Compound; Symmetry; Functional; Wavelength (dip in reflectance) [nm]; Reflectance (dip in reflectance) [%]
tetragonal NbV2Mn3; P4/mmm; r2SCAN; 420; 51